Simulation summary

DFT (r2SCAN) predicts that O at the (10-12)[1-210] symmetric tilt grain boundary of hcp Ru (on a Ru site at a distance of 1.9 Å from the grain boundary plane, 1 solute atom per 0.69 nm² of boundary) (remark: this method missed its lab check; the solute relaxes over 1 Å off that site) has a segregation energy with respect to the interstitial solute in bulk Ru (negative if bound) of 0.09 eV.